Within HSE06@PBE, CdHgZnS3 (P3m1) (ε_biaxial = +2%, strain plane (0001) in the ordered-cell basis) is found to have a computed widest band gap in the vicinity of the Fermi level of 1.363 eV and a computed E_LUMO − E_HOMO of 1.363 eV.
The (100) face of RbAuO2 (Cmcm) (7.1 Å thick film) was studied in GGA-PBE (remark: doubtful: it includes the strain energy of another functional's geometry), where its γ_surf equals 0.22 J/m2.
A neutral O vacancy defect (Vac_O) (site 4 of 5) in a sheet of Nb2O5 (supercell size: 28 atoms) was studied in r²SCAN (remark: doubtful), where its conduction band minimum below the vacuum level equals 5.07 eV.
Within GGA-PBEsol, K-site Sr (Sr_K) in K2CdSe2O6 (R-3m) (12.5% Sr doping) is found to have a total spin moment m_s of the cell of 0.999 Bohr magnetons and a largest atomic spin magnetic moment of 0.287 Bohr magnetons.
Zr substituting for Mo in beta-MoSi2 (P6222) (1 in 9) was studied in GGA-PBEsol, where its substitution energy equals 0.16 eV.
Within HSE06@PBE, the (100) face of monoclinic Ga2O3 (11.9 Å thick film) is found to have a computed minimum direct band gap of 3.949 eV. Experimentally, bulk Ga2O3 (β, monoclinic, C2/m) has a smallest direct gap of 4.76 eV.
Within r²SCAN+rVV10, Sc2GaAlO6 (R3) (remark: doubtful) is found to have a hole effective mass (harmonic mean over directions) of 1.078 mₑ.
Within PET-MAD-S 1.6 (machine-learned potential), GeSi2C2Sn (I-4m2) is found to have a Hill shear modulus of 84.41 GPa, an isotropic Young's modulus in the Voigt–Reuss–Hill (VRH) scheme of 208.3 GPa, an elastic tensor component C11 of 224.5 GPa, an elastic tensor component C12 of 58.49 GPa, an elastic tensor component C13 of 93.99 GPa and an elastic tensor component C33 of 237.6 GPa.